Calculated properties

1. Cs$_2$PbI$_4$ (cesium lead iodide) in C2/m: r²SCAN shifted to the HSE06 gap with spin–orbit coupling long-wavelength index of refraction 2.11, clamped-ion dielectric permittivity ε(∞) 4.45, refractive index at 589 nm 2.28, long-wavelength refractive-index anisotropy 0.081, birefringence at 589 nm 0.125, threshold energy for direct absorption of 1 per micrometer 2.68 eV
2. Sr$_2$LaTaO$_6$ (strontium lanthanum tantalum oxide) in C2/m: r²SCAN with spin–orbit coupling r²SCAN bandgap including SOC 4.12 eV